Simulation summary

Calculations on CaCd3O4 [#65] (+1% biaxial strain in the (001) plane) with r²SCAN yield a V/N of 13 A^3/atom.